6H-SiC (P63mc), started as P63mc (form 2); DFT-PBEsol; energy relative to the P3m1 structure: -0.37 meV/atom